[DFT-r2SCAN] V5Si3N (space group P63/mcm), (11-21) surface: surface energy σ = 2.46 J m⁻²
[r²SCAN+rVV10] K2S3 (space group Cmc21), (001) surface: surface energy σ = 0.29 J m⁻²
[DFT-r2SCAN] Sr3MgSi2O8 (space group C2/c): density ρ = 4.37 g/cm3, ΔE vs. competing phases = -7 meV per atom, E_coh = 6.06 eV atom⁻¹
[r²SCAN+U with the gap of HSE06, with independent particles] Na2Cu5Si4O14 (space group P-1): 193 nm k value of the film = 0.31, film RI at 193 nm = 1.79